{"formula": "wurtzite GaN", "sg": "P63mc", "case": "Bi on Ga's site, charge +2, no free-carrier scattering, averaged over directions", "xc": "r2SCAN + T-matrix and Boltzmann transport", "remark": "this method missed its lab check on dopants that give free carriers; the defect's scattering is probably a little low", "lattice thermal conductivity at 300 K (1e17 defects/cm³) [W/(m K)]": 239, "lattice thermal conductivity at 300 K (1e18 defects/cm³) [W/(m K)]": 231, "lattice thermal conductivity at 300 K (1e19 defects/cm³) [W/(m K)]": 186, "lattice thermal conductivity at 300 K (1e20 defects/cm³) [W/(m K)]": 89.9, "lattice thermal conductivity at 300 K (1e21 defects/cm³) [W/(m K)]": 28.3}
{"formula": "monoclinic HfO2", "sg": "P21/c", "case": "As on O's site, threefold O site, charge +5, As relaxed off the site, like an interstitial beside a vacancy, no free-carrier scattering, averaged over directions", "xc": "HSE06 (partly with r2SCAN force constants) + T-matrix and Boltzmann transport", "remark": "the same calculation in r2SCAN missed its lab check on dopants that give free carriers; the defect's scattering is probably a little low; the host's anharmonic force constants fit less well than usual", "lattice thermal conductivity at 300 K (1e17 defects/cm³) [W/(m K)]": 13.0, "lattice thermal conductivity at 300 K (1e18 defects/cm³) [W/(m K)]": 13.0, "lattice thermal conductivity at 300 K (1e19 defects/cm³) [W/(m K)]": 12.1, "lattice thermal conductivity at 300 K (1e20 defects/cm³) [W/(m K)]": 8.50, "lattice thermal conductivity at 300 K (1e21 defects/cm³) [W/(m K)]": 3.88}
{"formula": "3C-silicon carbide", "case": "Cl on the C site (Cl(C)), charge state +2, 1 unpaired electron, free-carrier scattering neglected, defect concentration 1 × 10²⁰ cm⁻³", "xc": "PBEsol (partly with r2SCAN force constants) + T-matrix and Boltzmann transport", "remark": "the same calculation in r2SCAN missed its lab check on dopants that give free carriers; leaves out scattering by the defect's spin or reorientation; may not be converged in the phonon mesh; from a small supercell, whose images affect the defect strongly", "lattice thermal conductivity at 300 K (with only the defect's mass change) [W/(m K)]": 350}
{"formula": "zinc telluride (ZnTe)", "case": "Ga on the Zn site (Ga(Zn)), +1 charge state, excluding phonon scattering by free carriers", "xc": "r2SCAN + T-matrix and Boltzmann transport", "remark": "this method missed its lab check on dopants that give free carriers; the defect's scattering is probably a little low", "lattice thermal conductivity at 300 K (1e17 defects/cm³) [W/(m K)]": 18.1, "lattice thermal conductivity at 300 K (1e18 defects/cm³) [W/(m K)]": 18.1, "lattice thermal conductivity at 300 K (1e19 defects/cm³) [W/(m K)]": 18.0, "lattice thermal conductivity at 300 K (1e20 defects/cm³) [W/(m K)]": 17.1, "lattice thermal conductivity at 300 K (1e21 defects/cm³) [W/(m K)]": 12.5}
{"formula": "indium gallium zinc oxide (ZnInGaO4)", "sg": "R3m", "case": "Al on the Ga site (Al(Ga)), ordered structure, neutral charge state, defect concentration 1×10²⁰ cm⁻³", "xc": "r2SCAN + T-matrix and Boltzmann transport", "remark": "this method missed its lab check; the real, disordered material conducts heat much less well", "lattice thermal conductivity at 300 K (along c) [W/(m K)]": 17.0}
{"formula": "C", "sg": "Fd-3m", "case": "interstitial Ni, charge +1, 1 unpaired electron, no free-carrier scattering", "xc": "r2SCAN + T-matrix and Boltzmann transport", "remark": "this method missed its lab check on dopants that give free carriers; leaves out scattering by the defect's spin or reorientation; may not be converged in the phonon mesh; rough, as its electronic state depends on the k-points; rough, as an atom is too loosely held to be harmonic", "lattice thermal conductivity at 300 K (1e17 defects/cm³) [W/(m K)]": 2310, "lattice thermal conductivity at 300 K (1e18 defects/cm³) [W/(m K)]": 2070, "lattice thermal conductivity at 300 K (1e19 defects/cm³) [W/(m K)]": 1170, "lattice thermal conductivity at 300 K (1e20 defects/cm³) [W/(m K)]": 324}
{"formula": "aluminum nitride (AlN)", "case": "Co on the Al site (Co(Al)), charge state +2, free-carrier scattering neglected, directionally averaged", "xc": "r2SCAN + T-matrix and Boltzmann transport", "remark": "this method missed its lab check on dopants that give free carriers; the defect's scattering is probably a little low", "lattice thermal conductivity at 300 K (1e17 defects/cm³) [W/(m K)]": 344, "lattice thermal conductivity at 300 K (1e18 defects/cm³) [W/(m K)]": 339, "lattice thermal conductivity at 300 K (1e19 defects/cm³) [W/(m K)]": 301, "lattice thermal conductivity at 300 K (1e20 defects/cm³) [W/(m K)]": 179, "lattice thermal conductivity at 300 K (1e21 defects/cm³) [W/(m K)]": 70.8}
{"formula": "bixbyite indium sesquioxide", "case": "In-site Er, indium site of C2 point symmetry, charge q = +2, scattering from mobile carriers omitted, [defect] = 1 × 10²⁶ m⁻³", "xc": "PBEsol (partly with r2SCAN force constants) + T-matrix and Boltzmann transport", "remark": "the same calculation in r2SCAN missed its lab check on dopants that give free carriers; the defect's scattering is probably a little low", "lattice thermal conductivity at 300 K (with only the defect's force-constant change) [W/(m K)]": 10.8}
{"formula": "beta-silicon nitride", "sg": "P63/m", "case": "interstitial Au (Au(i)), charge state +1, free-carrier scattering neglected, defect concentration 1 × 10²⁰ cm⁻³", "xc": "PBEsol (partly with r2SCAN force constants) + T-matrix and Boltzmann transport", "remark": "the same calculation in r2SCAN missed its lab check on dopants that give free carriers; the defect's scattering is probably a little low; this method makes the pure crystal's conductivity far too high", "lattice thermal conductivity at 300 K (perpendicular to c) [W/(m K)]": 62.3, "lattice thermal conductivity at 300 K (along c) [W/(m K)]": 165}